Simulation summary

Calculations on γ-GaSe [R3m] (-1% biaxial strain in the (0001) plane) with LDA yield an energy relative to the unstrained structure of 1.875 meV/atom and a direction-averaged in-plane stress σ$_{ip}$ (positive for tension) of -1.281 GPa.